According to RPBE//r2SCAN+rVV10, the etch step *RhBr2 + *Br → RhBr3(g) (the Rh is an adatom, and takes Br from the terrace) on Rh(111) with 1.0 Br/nm² on the terrace (0.99 nm² cell) (remark: not checked against measurements; its electronic state is in doubt; r2SCAN+rVV10's magnetism here may be an artefact; the product is barely a minimum) has a ΔE_rxn (to adsorbed products) of 0.26 eV.
At the optB88-vdW//r2SCAN+rVV10 level, the reaction OH* + phenol → OPh* + H2O on methyl-functionalized amorphous SiO2 (model of SiOCH) with 2.8 Si-CH3/nm² and 1.4 OH/nm² (1.45 nm² cell) (remark: not checked against measurements; one patch of a glass that a learned potential made; the slab may have a lower form) shows an energy change of reaction from isolated reactants to adsorbed products of -0.74 eV, a ΔE_rxn (separated reactants → separated products) of -0.42 eV and a by-product desorption energy of 0.32 eV.
At the optB88-vdW//rev-vdW-DF2 level, the reaction cyclo[C(C(C)(CH3))CHCHC(CH2)CHCH]* + O* → cyclo[C(C(C)(CH3))CHCHC(CH)CHCH]* + OH* on Ru(10-11) (remark: not checked against measurements) shows a ΔE_rxn (species adsorbed separately) of 0.57 eV.
According to rev-vdW-DF2, SiH3F(ads) → SiH3(ads) + F(ads) on Si-terminated NbSi2(10-12) (remark: not checked against measurements) has a ΔE_rxn (species adsorbed separately) of -0.07 eV.